[LAK] ZnSnN2 [P21/c] (remark: doubtful: it includes the strain energy of another functional's geometry): energy relative to the Ima2 phase = -353.7 meV/atom
[r2SCAN] orthorhombic ZnGeN2 [Pna21]: energy relative to the Ima2 phase = -468.5 meV/atom
[SevenNet-l3i5 (machine-learned potential)] germania [I41/amd]: energy relative to the Ima2 phase = 52.98 meV/atom
[LAK] stishovite (SiO2) [P42/mnm] (remark: doubtful: it includes the strain energy of another functional's geometry): energy relative to the Ima2 phase = 189.7 meV/atom
[PBE] Ca2In2O5 [C2/c] (remark: doubtful: it includes the strain energy of another functional's geometry): energy relative to the Ima2 phase = 85.29 meV/atom